Computed values

Task: estimate the MACE-MPA-0 (machine-learned potential) result for InRuZr6 in R-3, #148 (remark: without LO-TO splitting).
Answer: maximum zone-center phonon frequency (no LO-TO splitting) 154 cm-1